According to PET-OMat-S (machine-learned potential), Y4Au2ZnGa [R-3m] has an incompressibility of 71 GPa.
According to r2SCAN, Y4InGaN2 [P-6m2] has an incompressibility of 93 GPa.
At the r2SCAN level, Ta3Ni [Pm-3n] shows an incompressibility of 214 GPa.
At the EAM (force field) level, Cu7Ni [Fm-3m] shows an incompressibility of 137 GPa.
According to PET-OMat-S (machine-learned potential), Ta3V2CN4 [P3m1] has an incompressibility of 320 GPa.
At the r2SCAN+D3(BJ) level, TiSnSe2Te2 [P2/m] shows an incompressibility of 31 GPa.
According to PET-MAD-S 1.6 (machine-learned potential), RbLiPb2S3 [Cm] (remark: doubtful: it relaxed to a cell whose proportions differ from the given one's by over 8%) has an incompressibility of 14 GPa.
At the HISS level, Ca8Co [Fm-3m] shows an incompressibility of 18 GPa.
According to HSE06+D3(BJ), IrSnS4 [P2/m] has an incompressibility of 78 GPa.
According to r2SCAN+D3(BJ), tin(IV) selenide [R-3m] has an incompressibility of 31 GPa.
According to r2SCAN, Mg4Ag4Bi3Sb [I4mm] has an incompressibility of 55 GPa.
According to HSEsol, V2PdAg [P4/mmm] has an incompressibility of 205 GPa.
According to PET-OMat-S (machine-learned potential), RbMgCrF6 [P312] has an incompressibility of 35 GPa.
According to PBEsol, NbRhCoCu [F-43m] has an incompressibility of 235 GPa.
According to PBEsol, HfCdGa2 [P4/mmm] has an incompressibility of 109 GPa.
According to MACE-MPA-0 (machine-learned potential), Cu2GaTiS4 [I-4] has an incompressibility of 72 GPa.
At the EAM (force field) level, W2MoPt [R-3m] shows an incompressibility of 148 GPa.
According to MACE-MPA-0 (machine-learned potential), Ca2Mg2SiGe [Pmc21] has an incompressibility of 51 GPa.
According to PBEsol, Mg2PbCl6 [P-31m] has an incompressibility of 38 GPa.
At the r2SCAN level, CaPtInSn [Cmc21] (at 2 GPa) shows an incompressibility of 87 GPa.
At the r2SCAN level, Ru2Pt2PdMn2Ni [C2/m] (remark: doubtful) shows an incompressibility of 203 GPa.
At the PET-OMat-S (machine-learned potential) level, CsRbMnCl4Br2 [I-4m2] shows an incompressibility of 9 GPa.
According to r2SCAN, MnCoGe [I4mm] (remark: doubtful: it relaxed to a cell whose proportions differ from the given one's by over 8%) has an incompressibility of 110 GPa.
According to PBEsol, Co3AgAl4 [Im-3m] has an incompressibility of 167 GPa.
According to PBEsol, Ni2CuIn4 [R-3m] has an incompressibility of 90 GPa.
At the HSE06 level, YTaGe [P4/nmm] shows an incompressibility of 114 GPa.
According to r2SCAN, LiNi2 [Pnma] (keeping the MgNi2 lattice) has an incompressibility of 53 GPa.
According to MACE-MPA-0 (machine-learned potential), CoCu3Pt4 [P4/mmm] has an incompressibility of 191 GPa.
At the SevenNet-0 (machine-learned potential) level, Ru2Te3 [R-3] shows an incompressibility of 52 GPa.
At the PET-OMat-S (machine-learned potential) level, PdO2F [C2221] shows an incompressibility of 40 GPa.
According to r2SCAN, Zr3S [P6322] has an incompressibility of 116 GPa.
At the MACE-MPA-0 (machine-learned potential) level, Ca3SO6 [R-3] shows an incompressibility of 128 GPa.